Calculated properties

Q: What does PET-OMat-S (machine-learned potential) give for Ta₂NbN₃ (Imm2, #44) (uniaxially strained by +3.6% along [001])?
A: The energy relative to the unstrained cell is 23.64 meV/atom and the uniaxial stress, positive in tension is 18.48 GPa.

Q: What does MACE-MPA-0 (machine-learned potential) give for ordered Ta₀.₅Nb₀.₅W (P2/m, #10) (uniaxially strained by +1.5% along [010])?
A: The energy relative to the unstrained cell is 2.795 meV/atom and the uniaxial stress, positive in tension is 3.564 GPa.

Q: What does DFT-PBEsol give for Sr₂FeTaO₆ (P4/mmm, #123) (uniaxially strained by +1.6% along [100]) (remark: doubtful)?
A: The energy relative to the unstrained cell is 2.844 meV/atom and the uniaxial stress, positive in tension is 4.500 GPa.

Task: estimate the GFN1-xTB (tight binding) result for WS₂ (P6₃/mmc, #194) (+4.5% biaxial strain in (0001), no Poisson relaxation).
Answer: energy relative to the unstrained cell 48.34 meV/atom and mean in-plane stress, positive in tension 9.249 GPa